Within r2SCAN, Ag1 Sn1 Tm1 (P6₃mc, hexagonal) is found to have a phonon energy at which the cumulative resistivity at 77 K reaches 50% of its total of 10 meV.

Er1 Ni2 P2 (I4/mmm, tetragonal) was studied in r2SCAN, where its phonon energy at which the cumulative resistivity at 77 K reaches 50% of its total equals 17 meV.

Ta1 W1 (Imma, orthorhombic) was studied in r2SCAN, where its phonon energy at which the cumulative resistivity at 77 K reaches 50% of its total equals 18 meV.

TiTaN (P3m1) was studied in r2SCAN, where its phonon energy at which the cumulative resistivity at 77 K reaches 50% of its total equals 18 meV.

Within PBEsol + spin-orbit coupling, Ti7TaC8 (Fm-3m) is found to have a phonon energy at which the cumulative resistivity at 77 K reaches 50% of its total of 20 meV.

CaF2-type PtGa₂ was studied in PBEsol + spin-orbit coupling, where its phonon energy at which the cumulative resistivity at 77 K reaches 50% of its total equals 6.3 meV.

Within r2SCAN, CaCu5 (P6/mmm) is found to have a phonon energy at which the cumulative resistivity at 77 K reaches 50% of its total of 14 meV.

Within PBEsol + spin-orbit coupling, B2 Cr1 Ta2 (P4/mbm, tetragonal) is found to have a phonon energy at which the cumulative resistivity at 77 K reaches 50% of its total of 19 meV.

Within r2SCAN, C2 Cl5 Pr4 (Immm, orthorhombic) is found to have a phonon energy at which the cumulative resistivity at 77 K reaches 50% of its total of 6.8 meV.

Ga2 Mg1 Sc2 (P4/mbm, tetragonal) was studied in r2SCAN, where its phonon energy at which the cumulative resistivity at 77 K reaches 50% of its total equals 16 meV.

O1 Zn2 Zr4 (C2/m, monoclinic) was studied in r2SCAN, where its phonon energy at which the cumulative resistivity at 77 K reaches 50% of its total equals 13 meV.

Bi1 La1 S1 (P4/nmm, tetragonal) was studied in r2SCAN, where its phonon energy at which the cumulative resistivity at 77 K reaches 50% of its total equals 12 meV.

Within r2SCAN, Pr1 Pt1 Sb1 (P6₃mc, hexagonal) is found to have a phonon energy at which the cumulative resistivity at 77 K reaches 50% of its total of 8.3 meV.

ScZrBi (P4/nmm) was studied in r2SCAN, where its phonon energy at which the cumulative resistivity at 77 K reaches 50% of its total equals 11 meV.

Within r2SCAN, LaY2Ni4Al2 (C2/m) is found to have a phonon energy at which the cumulative resistivity at 77 K reaches 50% of its total of 13 meV.

Within PBEsol + spin-orbit coupling, S2 Sn1 Ta1 (P6₃/mmc, hexagonal) is found to have a phonon energy at which the cumulative resistivity at 77 K reaches 50% of its total of 9.4 meV.

CsCl-type AuZn was studied in r2SCAN, where its phonon energy at which the cumulative resistivity at 77 K reaches 50% of its total equals 3.9 meV.

Al1 Hf2 (I4/mcm, tetragonal) was studied in r2SCAN, where its phonon energy at which the cumulative resistivity at 77 K reaches 50% of its total equals 11 meV.

Nd1 Ru1 Si2 (P2₁/m, monoclinic) was studied in r2SCAN, where its phonon energy at which the cumulative resistivity at 77 K reaches 50% of its total equals 13 meV.

Within r2SCAN, LaIrIn5 (P4/mmm) is found to have a phonon energy at which the cumulative resistivity at 77 K reaches 50% of its total of 10 meV.

Within r2SCAN, YZn3Si (I4mm) is found to have a phonon energy at which the cumulative resistivity at 77 K reaches 50% of its total of 13 meV.

Al1 Cu1 Dy1 (P-62m, hexagonal) was studied in r2SCAN, where its phonon energy at which the cumulative resistivity at 77 K reaches 50% of its total equals 11 meV.

Cu2 Si2 Th1 (I4/mmm, tetragonal) was studied in PBEsol + spin-orbit coupling, where its phonon energy at which the cumulative resistivity at 77 K reaches 50% of its total equals 12 meV.

Within r2SCAN, CaHg2 (P6/mmm) is found to have a phonon energy at which the cumulative resistivity at 77 K reaches 50% of its total of 4.6 meV.